Calculated properties

(10-10) hexagonal InMnO3 surface [#185], top layer O, then MnInO, O and InMnO3 by r2SCAN+U → scalar surface stress ½ Tr f (positive if tensile) 0.8 N/m
BeGeN2 [#122], Ge antisite on the N site by r2SCAN with HSE06 band edges → emission FWHM at room temperature for hole capture in charge state -1 0.56 eV